DFT results

an adatom of Al on free-standing monolayer 1T-PtS2 by r2SCAN+rVV10 (remark: the same atoms are lower as another defect; such values missed their lab check) -> (2+/+) defect level above the top of the valence band -0.39 eV, (2+/+) defect level below the bottom of the conduction band 2.45 eV, ε(+2/+1) − E_vac -7.07 eV, (+/0) defect level above the top of the valence band 0.92 eV, (+/0) defect level below the bottom of the conduction band 1.14 eV, ε(+1/0) − E_vac -5.76 eV
clean TiN(100) surface, reaction C4H9S* + H2O → BuSH + OH* at a full inhibitor layer of butanethiol (bound by BuSH → C4H9S* + ½ H2; 5.6 per nm²), slab cell with a surface area of 1.78 nm² by rev-vdW-DF2//r2SCAN+rVV10 (remark: r2SCAN+rVV10 missed its lab check on layers' densities and losses) -> saddle-point energy relative to the isolated reactants -0.50 eV, ΔE_rxn (separated reactants → adsorbed products) -0.60 eV, reaction energy from the separated reactants to the separated products 0.16 eV, reaction energy from the separated reactants to the separated products, with the surface annealed -0.06 eV, energy cost of desorbing the volatile by-product 0.76 eV
single Al adatom on hydroxylated α-Al2O3(0001), with 15.3 bridging OH per nm², unreacted with the surface by HSE06+D3(BJ)//r2SCAN+rVV10 (remark: the same calculation in r2SCAN+rVV10 missed its lab check) -> adatom adsorption energy vs. free atom, sign chosen so that positive means bound 1.44 eV
zinc blende gallium arsenide, C interstitial defect (Cᵢ), charge +1, spin 1/2, about C2v symmetry, nucleus: As with 1 C at 1.92 Å and 3 Ga at 2.46 to 2.61 Å, 1.92 Å from the atom with the most spin, mean of 2 alike by HSE06 (remark: the isotropic part lacks core polarization; in a test radical the isotropic part was over 25% off the all-electron value) -> smallest-magnitude principal value of the ⁷⁵As hyperfine tensor -24.9 MHz, ⁷⁵As hyperfine principal component A_2 (ordered by magnitude) -33.8 MHz, principal HFCC A(⁷⁵As), greatest in magnitude -53.5 MHz
gaseous GeFBr2, name: dibromofluorogermyl radical by ωB97X-D3(BJ) -> Hirshfeld charge q(Ge) 0.40 e, Hirshfeld charge q(F) -0.23 e, Hirshfeld charge q(Br) per atom -0.09 e, Ge Hirshfeld spin population 0.57, F Hirshfeld spin population 0.07, Hirshfeld spin on each Br 0.18
electron-induced loss of a singly charged chlorine cation from gas-phase SnOCl₂ leaving neutral SnOCl and 2 free electrons by ωB97M-V//ωB97X-D3(BJ) (remark: not checked against measurements) -> reaction threshold energy from thermochemistry at 0 K 15.71 eV
4H-SiC [P63mc], Pt on Si's site, on the hexagonal site of Si, net spin 0 μB at charge +2 and 1 μB at charge +1 by r2SCAN + one-dimensional multiphonon theory with HSE06 coupling (remark: such values missed their lab check badly, and real capture can be far faster) -> σ_p(T = 300 K) for direct multiphonon capture of a hole at a defect of charge +1 4.9e-19 cm²
monoclinic P21/c phase of Hf₀.₅Zr₀.₅O₂ with 1.56% uncompensated vacancies on the O sublattice, on a (111) polar-phase template at -2% epitaxial strain, in its own energetically favored orientation, one Hf₁₆Zr₁₆O₆₃ quasirandom configuration by r2SCAN+rVV10 (remark: not checked against measurements; the monoclinic phase is strongly distorted) -> min(a_pc, b_pc, c_pc) 5.041 Å, middle pseudocubic lattice parameter 5.157 Å, maximum pseudocubic lattice parameter 5.345 Å
reaction Ru(CH3C(CH)CHC(CH2)CH3)(EtCp)* → Ru(EtCp)* + CH3C(CH)CHC(CH2)CH3* on Ru(0001) by rev-vdW-DF2 (remark: the barrier may be far too high, as the path may not begin at the reactant's lowest pose) -> stretched Ru-C bond length in the TS geometry (bond breaking) 2.72 Å, imaginary frequency of the transition state (magnitude, rigid slab) 73 1/cm, Bader charge on the adsorbate in the transition state (net) -0.59 e, zero-point energy contribution to the forward activation barrier -0.06 eV
lanthanum-doped wurtzite AlN (16.7% of cation sites) with dopants only in alternate basal planes, variable-cell relaxation to zero stress, Al₄₀La₈N₄₈ supercell by HSE06 (remark: the same calculation in r2SCAN+rVV10 missed its lab check) -> optical dielectric constant normal to the c-axis 5.01, ion-clamped dielectric constant parallel to c 4.90
the aqueous cleavage of the Si-O bond of SiF2-O in the ring SiF2O(SiH2O)4 (a cluster model of SiO2) by acid hydrolysis with H3O⁺, 3 further explicit waters, etchant at 1 mol/L, associative path by PBE0-D3(BJ)/SMD//B3LYP-D4 (remark: this method missed its lab check; probably too high, as the hydronium must stay beside the bond) -> free energy of adduct intermediate IM3 with respect to the isolated reactants at 25 °C 71.2 kJ/mol, ΔG(TS4) vs. separated reactants (Si–O cleavage, 25 °C) 76.6 kJ/mol, Gibbs energy ΔG of the post-reactive complex relative to the reactants at infinite separation (25 °C) 46.2 kJ/mol
the Sc vacancy on Sc/Si-terminated CrB-type ScSi(001), ideal cut by PBEsol (remark: the same calculation in r2SCAN missed its lab check on pure metals' adatoms; a lower path may exist) -> migration energy along [100] 1.53 eV, diffusion activation energy parallel to [100], including the defect formation energy, for the stoichiometric crystal at 300 °C 2.72 eV, hopping barrier across [100] 2.81 eV, activation energy for diffusion perpendicular to [100] (formation + migration), stoichiometric crystal at 300 °C 3.99 eV
CO adsorbate layer on the mixed Ni–Si termination of NiSi(010) (axis convention b < a < c), lateral cell area: 1.16 nm² by optB88-vdW//rev-vdW-DF2 (remark: not checked against measurements) -> average adsorption energy per adsorbate at a coverage of 12.1 nm⁻² (negative if bound) -0.92 eV, average adsorption energy per adsorbate at a coverage of 13.9 nm⁻² (negative if bound) -0.79 eV
cubic boron nitride, H at the N position (H_N), 1 × 10²⁰ cm⁻³ defects in the +1 charge state, 1 unpaired electron each, excluding scattering by free carriers by HSE06 (partly with r2SCAN force constants) + T-matrix and Boltzmann transport (remark: the same calculation in r2SCAN missed its lab check on dopants that give free carriers; the defect's scattering is probably a little low; leaves out scattering by the defect's spin or reorientation; from a small supercell, whose images affect the defect strongly) -> κ_ph at room temperature for a 20 nm phonon-boundary scattering length 51.3 W/mK, κ_ph at room temperature for a 100 nm phonon-boundary scattering length 109 W/mK, κ_ph at room temperature for a 1000 nm phonon-boundary scattering length 177 W/mK
monoclinic hafnia [P2₁/c], Si at the Hf position (Si_Hf) by r2SCAN with HSE06 band edges + a polaron self-interaction correction (remark: the carriers may be the host's own; a charge may not be stable; the host's gap may be too narrow; the carriers probably lie mostly on the host's atoms) -> (2+/+) defect level above the top of the valence band 0.85 eV, (2+/+) defect level below the bottom of the conduction band 4.83 eV
Ga at the fcc Ag Σ9 (221)[1-10] symmetric tilt GB, 0.76 nm² per solute atom by RPBE (remark: the same calculation in r2SCAN missed its lab check) -> segregation energy at the most stable site, relative to a substitutional site in bulk Ag (negative = favorable segregation) -0.15 eV
dissociative electron capture by gaseous OsOCl to give OsCl⁻ and atomic oxygen by PBE0-D3(BJ)//ωB97X-D3(BJ) (remark: not checked against measurements) -> reaction threshold energy from thermochemistry at 0 K 4.17 eV
gas-phase electron-impact dissociative ionization Fe(CO)₅ + e⁻ → CO⁺ + Fe(CO)₄ + 2e⁻ by ωB97M-V//ωB97X-D3(BJ) (remark: the double hybrid and the other functionals disagree; a ground state's spin is unsure) -> reaction threshold energy from thermochemistry at 0 K 15.55 eV
monoclinic zirconium dioxide, N at the O position (N_O), charge +2, spin 1/2, on the O site with 3 Zr at a mean 2.09 Å, about C1 symmetry, nucleus: O with 4 Zr at 2.14 to 2.29 Å, 2.62 Å from the atom with the most spin by HSE06 -> ¹⁷O hyperfine coupling (A_xx + A_yy + A_zz)/3 -3.21 MHz, anisotropic ¹⁷O hyperfine coupling constant b (A∥ = a + 2b) -2.07 MHz, ¹⁷O quadrupole coupling constant -0.90 MHz, asymmetry parameter η 0.30, atomic spin population (Voronoi partitioning) 0.011 electrons, atomic p spin population ρ_p (PAW sphere) 0.009 electrons
monoclinic gallium(III) oxide, C at the O position (C_O), threefold-coordinated O site with two tetrahedral Ga neighbors, neutral charge state, C relaxed off-center, defect concentration 1×10²⁰ cm⁻³ by r2SCAN + T-matrix and Boltzmann transport (remark: this method missed its lab check; the longest shear waves are probably too slow) -> mean phonon-defect scattering rate τ⁻¹ at a frequency of 1 THz 0.21 ns⁻¹
an extra Ag atom in amorphous SiO2, charge 0, mean over cells by r²SCAN (remark: a learned potential made the glass) -> atoms-in-molecules charge of Ag at the migration TS 0.17 e, transition-state total magnetic moment for migration 1 μB, closest-atom distance from Ag in the transition-state configuration for migration 2.53 Å, host strain energy at the saddle point of the hop 0.48 eV
gaseous MoCp2(OMe)⁻, singlet, anion of: bis(cyclopentadienyl)(methoxo)molybdenum by ωB97X-D3(BJ) -> Hirshfeld charge q(Mo) 0.41 e, Hirshfeld charge of each Cp ring -0.49 e, methoxy group Hirshfeld charge q(OMe) -0.43 e
Ge–O bond cleavage in GeCl₂(OH)-OGeH₃ (a cluster model of GeO₂) by OH⁻ in aqueous solution, 3 additional explicit H₂O, etchant at 1 mol L⁻¹, associative reaction path by ωB97M-V/C-PCM//B3LYP-D4 (remark: this method missed its lab check) -> free energy of adduct intermediate IM3 with respect to the isolated reactants at 25 °C -56.5 kJ/mol, ΔG(TS4) vs. separated reactants (Ge–O cleavage, 25 °C) -45.8 kJ/mol, Gibbs energy ΔG of the post-reactive complex relative to the reactants at infinite separation (25 °C) -77.1 kJ/mol
Ruddlesden-Popper Sr3Ti2O7 with 2 La for Sr and 2 Sc for Ti in 2 formula units, lowest arrangement found, stress-free, space group P-1 by r2SCAN+rVV10 (remark: not checked against measurements) -> effective co-ordination number of lanthanum 6.8, Δr_max(La) from the ideal site 0.11 Å, mean bond distance around Ti 1.953 Å, shortest Ti–X bond (X = any bonded atom) 1.909 Å, effective co-ordination number of titanium 5.9, Δr_max(Ti) from the ideal site 0.04 Å
InGaZnO₄ in the amorphous phase, O atom (bonded to 1 Ga and 3 Zn at 1.90 to 2.08 Å), defect-free quenched configuration #3 by HSE06 on r2SCAN geometries (remark: such values missed their lab check; a learned potential made the glass) -> ¹⁷O C_Q -3.42 MHz
β-Ga₂O₃:Ce (C2/m, [Ce] = 9.5×10²⁰ cm⁻³, on 2.5% of Ga sites), uncharged dopants in a regular array, each next to 6 oxygen atoms, r2SCAN lattice as before doping, SOC ignored by TASK on r2SCAN geometries (remark: not checked against measurements; dopant states pin the Fermi level, so the carrier count is an estimate) -> E_F − E_C (rigid-band approximation, undoped host at the same electron concentration) 0.443 eV, Fermi-level density of states N(E_F) for the same number of electrons in rigid host bands 9.2e+20 per eV per cm³
the reaction Al(CH3)3Cl* + Rh(PF3)2* → Rh(CH3)(PF3)2* + Al(CH3)2Cl* on Rh(211) by r2SCAN+rVV10//rev-vdW-DF2 (remark: the same calculation in rev-vdW-DF2 missed its lab check; a pose with a barely broken bond is lower; only an estimate, as no saddle converged; the slab's lower magnetic state isn't used) -> E_a relative to separately adsorbed reactants 0.82 eV
gaseous As(OH)⁻, doublet, anion of: hydroxoarsenic by ωB97X-D3(BJ) -> Hirshfeld charge q(As) -0.70 e, Hirshfeld charge of the hydroxo ligand -0.29 e, As Hirshfeld spin population 0.90, Hirshfeld spin population on the hydroxo ligand 0.10
one Cl atom replacing one O atom in amorphous Ga-Zn oxide (Ga:Zn atomic ratio 2:1), relative to half a molecule each of Cl₂ and O₂, electron chemical potential at the CBM, O site originally bonded to Ga at 1.87, 1.90 and 1.94 Å by HSE06 (remark: a learned potential made the glass; not checked against measurements; one site in one model) -> charged-state formation energy (q = +1) 3.04 eV, charged-state formation energy (q = -1) 3.31 eV
gaseous MoCl5(SH), name: pentachloro(sulfanyl)molybdenum by ωB97X-D3(BJ) -> shortest central atom–ligand distance d(Mo–Cl) 2.260 Å, longest center-to-ligand Mo–Cl distance 2.295 Å, Mo–S interatomic distance 2.309 Å, smallest Cl–Mo–Cl bond angle 84 °, ∠(Cl–Mo–Cl)_max 159 °, minimum bond angle θ(Cl–Mo–S) 73 °
gas-phase dissociative ionization e⁻ + SiCpH → SiCp⁺ + H + 2 e⁻ by ωB97M-V//ωB97X-D3(BJ) (remark: not checked against measurements) -> reaction threshold energy from thermochemistry at 0 K 7.92 eV
an In dangling bond (backed by two As and one O) near the interface of Al2O3 on In-terminated InAs(001), 0.7 Å into the InAs from interface 2, the lower cation-terminated (001) face of InAs against Al2O3, total charge 0, reaction: In• + H2 → In-H + H by HISS (remark: one path at one site in one model; the released atom ends up bonded, not free; not checked against measurements) -> ΔE_TS vs. DB⁰ + H₂(g) 2.13 eV, final-state energy, E_FS, with the bare neutral dangling bond and H₂ in the gas phase as the energy zero 2.04 eV, reaction energy referenced to isolated reactants, with the products fully separated 1.93 eV